PBE0@PBE run on ordered Sn0.75Si0.25O2 [Cmmm, No. 65], +3% (100) biaxial strain finished: calculated VBM–CBM gap = 3.0 eV
r²SCAN+rVV10 run on Al3B5N8 [Amm2, No. 38], P = 2 GPa finished: calculated VBM–CBM gap = 3.0 eV
GW (G₀W₀@PBE) run on OsMg2H6 [Fm-3m, No. 225] finished: calculated VBM–CBM gap = 4.7 eV
PET-MAD-S 1.6 (machine-learned potential) run on WAl5 [P6322], +1.6% uniaxial strain along [0001], other dimensions held finished: ΔE vs. the undeformed cell = 3.047 meV per atom, uniaxial stress (+ tensile, − compressive) = 4.042 GPa
r²SCAN run on NbP [I41md, No. 109], +0.8% uniaxial strain parallel to [110] finished: ΔE vs. the undeformed cell = 1.166 meV per atom, uniaxial stress (+ tensile, − compressive) = 3.056 GPa
HSE06@PBE run on Si3N4 [Fd-3m], on the lattice of Ge3N4 finished: calculated minimum direct band gap = 3.875 eV [experimental value: unstrained Si3N4 (c (cubic), Fd-3m): band gap = 4.8 eV]
PBE run on Ga3RbC5 [Amm2, No. 38] finished: average volume per atom = 24 Å³/atom
PBEsol run on NiFe5 [P-6m2, No. 187], in the unit cell of Ru5Ni finished: net spin moment = 2.4 μ_B/atom
PBEsol run on ScLaSb [I4/mmm, No. 139] finished: unit-cell edge length a = 4.482 Å, length of lattice vector c = 16.51 Å, mass per unit volume = 6.120 g/cc, avg. NN distance r_NN = 3.111 Å
PBE run on Ti5SiN8 [R-3m], on the lattice of Ge5SiN8 finished: avg. NN distance r_NN = 1.917 Å, average distance from the Ti site to the atoms in its nearest-neighbour shell = 1.982 Å
PBEsol0 run on ScYAl2O6 [P-3m1], -3% biaxial strain in the (0001) plane finished: calculated minimum direct band gap = 6.661 eV
PET-OMAD-S+D3(BJ) (machine-learned potential) run on HfZr3O8 [Amm2], -0.75% biaxial strain in the (001) plane finished: average volume per atom = 11 Å³/atom